When the Pb_{Si} defect in Si-III (1/64 substitution) is calculated with r2SCAN+rVV10, the substitution energy is 1.23 eV.